Simulation summary

| formula | symmetry | system | experiment | method | remark | result |
|---|---|---|---|---|---|---|
| YNi2P2C | I4/mmm, No. 139 | - | - | SCAN | - | DOS within ~0.2 eV of EF 0.486 states/eV per atom |
| Nb5CN4 | R-3m, No. 166 | under 10 GPa pressure | - | r²SCAN | - | DOS within ~0.2 eV of EF 0.392 states/eV per atom |
| HfTiGe2 | Amm2, No. 38 | (001) biaxial strain, ε = +1% | - | GGA-PBE | - | DOS within ~0.2 eV of EF 0.504 states/eV per atom; strain energy 2.809 meV atom⁻¹; mean in-plane stress σ∥ (positive = tensile) 2.341 GPa |
| PbWS3Se | P3m1 | at 3 GPa | - | LDA | - | DOS within ~0.2 eV of EF 0.611 states/eV per atom |
| Ta2N (ditantalum nitride) | P63/mmc, No. 194 | - | - | RPBE | - | DOS within ~0.2 eV of EF 0.506 states/eV per atom |
| BiRuAl2Se6 | R3, No. 146 | under 5 GPa pressure | - | vdW-DF-cx | - | DOS within ~0.2 eV of EF 0.492 states/eV per atom |
| ReSSe | P63mc, No. 186 | - | - | r²SCAN | - | DOS within ~0.2 eV of EF 0.703 states/eV per atom |
| Al3Sn | P63/mmc, No. 194 | at the lattice parameters of Ti3Sn | - | LDA (VWN) | - | DOS within ~0.2 eV of EF 0.443 states/eV per atom |
| TiNiTe4 | P2/m, No. 10 | - | - | BLYP | - | DOS within ~0.2 eV of EF 0.692 states/eV per atom |
| CdNaO2 | P4/mmm | - | - | GGA-PBEsol | - | DOS within ~0.2 eV of EF 1.007 states/eV per atom; average electron speed at the Fermi level 1.916 10⁵ m/s; Hill-averaged shear modulus GH 42.66 GPa; Young's modulus (Voigt–Reuss–Hill average) 112.3 GPa; elastic stiffness c11 148.9 GPa; elastic stiffness c12 104.0 GPa |
| WHfTe4 | P3m1, No. 156 | - | - | LDA | - | DOS within ~0.2 eV of EF 0.347 states/eV per atom |
| V2CSi | Pmmn, No. 59 | under 3 GPa pressure | - | LDA | - | DOS within ~0.2 eV of EF 0.742 states/eV per atom |
| D022 TiAl3 | I4/mmm | - | - | GGA-PBEsol | - | DOS within ~0.2 eV of EF 0.437 states/eV per atom; average electron speed at the Fermi level 4.590 10⁵ m/s |
| Ta3MoO6 | R3, No. 146 | uniaxial strain ∥ [0001]: +1%, transverse dimensions constant | - | GGA-PBE | - | DOS within ~0.2 eV of EF 0.539 states/eV per atom |
| SnCdTe2 | R-3m, No. 166 | under 3 GPa pressure | - | GGA-PBEsol | - | DOS within ~0.2 eV of EF 0.288 states/eV per atom; average electron speed at the Fermi level 7.154 10⁵ m/s |
| PtTe | R-3m, No. 166 | (0001) biaxial strain, ε = +2% | - | PBE+D3(BJ) | - | DOS within ~0.2 eV of EF 0.496 states/eV per atom; average electron speed at the Fermi level 7.883 10⁵ m/s; strain energy 8.354 meV atom⁻¹; mean in-plane stress σ∥ (positive = tensile) 3.112 GPa |
| InGaN2 | P4/mmm | - | - | GGA-PBE | doubtful | DOS within ~0.2 eV of EF 0.119 states/eV per atom |
| Fe2Co3Ag3 | P4mm | -1.2% uniaxial strain along [100] | - | GGA-PBE | - | DOS within ~0.2 eV of EF 0.811 states/eV per atom; largest local spin magnetic moment μ_spin 2.927 μB; strain energy 0.634 meV atom⁻¹; σ_uniaxial (tensile > 0) -0.973 GPa |
| CaPd5 | P6/mmm, No. 191 | - | - | RPBE | - | DOS within ~0.2 eV of EF 0.958 states/eV per atom |
| GeReSe4 | P3m1 | at 0.5 GPa | - | GGA-PBE | - | DOS within ~0.2 eV of EF 0.603 states/eV per atom; near-EF spin polarization 62.40 %; largest local spin magnetic moment μ_spin 0.795 μB |
| TaSiCSn | Pmm2, No. 25 | - | - | GGA-PBEsol | - | DOS within ~0.2 eV of EF 0.580 states/eV per atom |
| HfN (hafnium nitride) | P63/mmc, No. 194 | uniaxial strain ∥ [0001]: +3.6%, transverse dimensions constant | - | GGA-PBEsol | - | DOS within ~0.2 eV of EF 0.291 states/eV per atom; strain energy 24.84 meV atom⁻¹; σ_uniaxial (tensile > 0) 18.75 GPa |
| α-tin | Fd-3m, No. 227 | - | - | AM05 | doubtful | DOS within ~0.2 eV of EF 0.063 states/eV per atom |
| MoAsI | R3m | -1% uniaxial strain along [1-100] | - | LDA | - | DOS within ~0.2 eV of EF 0.243 states/eV per atom; average electron speed at the Fermi level 3.551 10⁵ m/s; strain energy 0.858 meV atom⁻¹; σ_uniaxial (tensile > 0) -1.457 GPa |
| Mg2LiGe | F-43m | - | - | GGA-PBE | doubtful | DOS within ~0.2 eV of EF 0.399 states/eV per atom; average electron speed at the Fermi level 7.853 10⁵ m/s |
| hcp iron | P63/mmc, No. 194 | - | Fe (Im-3m): shear modulus = 81.6 GPa (293 K, soft); Fe (α, bcc, Im-3m): Young's modulus = 207 GPa (298 K) | LDA | - | DOS within ~0.2 eV of EF 1.157 states/eV per atom; average electron speed at the Fermi level 3.919 10⁵ m/s; Hill-averaged shear modulus GH 211.3 GPa; Young's modulus (Voigt–Reuss–Hill average) 527.6 GPa |
| La2PtSnO6 | R-3 | - | - | LAK | - | DOS within ~0.2 eV of EF 0.446 states/eV per atom |
| NiAuSn8 | C222 | +2% biaxial strain in the (001) plane, other dimensions held | - | GGA-PBE | - | DOS within ~0.2 eV of EF 0.466 states/eV per atom; mean in-plane stress σ∥ (positive = tensile) 2.197 GPa |
| Ge (germanium) | - | - | shear modulus = 54.6 GPa, Young's modulus = 138 GPa, C11 = 129 GPa (cubic, single crystal, 298 K), C44 = 66.8 GPa (single crystal, 293 K, high purity), transverse speed of sound = 3.26 km/s | GGA-PBE | - | DOS within ~0.2 eV of EF 0.027 states/eV per atom; Hill-averaged shear modulus GH 42.53 GPa; Young's modulus (Voigt–Reuss–Hill average) 99.99 GPa; elastic stiffness c11 94.05 GPa; elastic stiffness c44 51.43 GPa; polycrystalline shear wave velocity 2.949 km s⁻¹ |
| Hf2ZrNbN4 | Cmmm, No. 65 | uniaxial [001] strain of -4.5% | - | GGA-PBEsol | - | DOS within ~0.2 eV of EF 0.337 states/eV per atom; strain energy 28.01 meV atom⁻¹; σ_uniaxial (tensile > 0) -17.99 GPa |
| TaWRu2 | Pmmm, No. 47 | under 5 GPa pressure | - | LDA | - | DOS within ~0.2 eV of EF 0.997 states/eV per atom; average electron speed at the Fermi level 4.496 10⁵ m/s |
| CsCl-type MgPd | - | uniaxial [001] strain of +3% | - | AM05 | - | DOS within ~0.2 eV of EF 0.390 states/eV per atom; average electron speed at the Fermi level 6.562 10⁵ m/s; σ_uniaxial (tensile > 0) -0.336 GPa |